{"formula": "germanium (Ge)", "case": "substitutional Co (Co_Ge), at the measured lattice, charge -2, spin 3/2, about Td symmetry, nucleus: Ge with 4 Ge at 2.44 to 2.46 Å, 10.11 Å from the atom with the most spin, mean of 12 alike", "xc": "r2SCAN on HSE06 geometries", "remark": "the isotropic part lacks core polarization", "isotropic hyperfine coupling A_iso of the ⁷³Ge nucleus [MHz]": -1.32, "b(⁷³Ge) (hyperfine tensor with A∥ = a + 2b) [MHz]": -0.06}
{"formula": "zinc-blende SiGe", "sg": "F-43m", "case": "Cr on Si's site, an ordered alloy, charge -1, spin 3/2, about C3v symmetry, nucleus: Ge with 3 Si at 2.37 to 2.40 Å and 1 Cr at 2.46 Å, 2.46 Å from the atom with the most spin, mean of 3 alike", "xc": "r2SCAN on HSE06 geometries", "remark": "may be spin-contaminated; the isotropic part lacks core polarization", "isotropic hyperfine coupling A_iso of the ⁷³Ge nucleus [MHz]": 23.9, "b(⁷³Ge) (hyperfine tensor with A∥ = a + 2b) [MHz]": 2.12}
{"formula": "α-quartz germanium dioxide", "sg": "P3₁21", "case": "Y-on-Ge substitution next to a P-on-Ge substitution (Y_Ge–P_Ge), charge +1, spin 1/2, about C1 symmetry, nucleus: Ge with 4 O at 1.71 to 1.77 Å, 4.04 Å from the atom with the most spin", "xc": "r2SCAN on HSE06 geometries", "remark": "a lower, rearranged state exists; the isotropic part lacks core polarization", "isotropic hyperfine coupling A_iso of the ⁷³Ge nucleus [MHz]": 2.70, "b(⁷³Ge) (hyperfine tensor with A∥ = a + 2b) [MHz]": -0.09}